Simulation summary

With r2SCAN, we obtain for Cd7 Mg1 O8 (Cm, No. 8) a mean bond length between the Cd site and its 4 nearest neighbours of 2.205 Å.
With r2SCAN, we obtain for Bi2 Cd1 O6 (C2/m, No. 12) a mean bond length between the Cd site and its 4 nearest neighbours of 2.320 Å.
With r2SCAN, we obtain for Ba1 Cd1 Ga2 Zn1 (I-4m2, No. 119) (remark: doubtful) a mean bond length between the Cd site and its 4 nearest neighbours of 2.736 Å.
With PBEsol, we obtain for Cd1 Li2 S2 Si1 Te2 (C2, No. 5) a mean bond length between the Cd site and its 4 nearest neighbours of 2.686 Å.
Calculations on Cd1 Te2 Zn1 (Pm, No. 6) with r2SCAN yield a mean bond length between the Cd site and its 4 nearest neighbours of 2.824 Å.
With r2SCAN, we obtain for Cd4 Se2 Te3 Zn1 (Cm, No. 8) a mean bond length between the Cd site and its 4 nearest neighbours of 2.774 Å.
With r2SCAN, we obtain for As4 Ca3 Cd2 (C2/m, No. 12) a mean bond length between the Cd site and its 4 nearest neighbours of 2.721 Å.
With r2SCAN, we obtain for Ca4 Cd1 Ni4 (C2/m, No. 12) a mean bond length between the Cd site and its 4 nearest neighbours of 2.608 Å.